Computed values

A kink in a ledge lying along [1-11] on the (110) surface plane of W (Im-3m) (unreconstructed, from the vicinal (17 14 -5) and (15 10 -3) surfaces with kinks 11.8 and 10.0 Å apart and terraces 9.2 and 8.8 Å wide, mean of its two sorts of kink) was studied in DFT-PBEsol (remark: the same calculation in r2SCAN+rVV10 missed its lab check), where its E_kink equals 459 meV, its average thermal kink spacing estimated at 25 °C for non-interacting kinks equals 7.9e+06 nm, its average thermal kink spacing estimated at 200 °C for non-interacting kinks equals 11000 nm and its average thermal kink spacing estimated at 400 °C for non-interacting kinks equals 370 nm.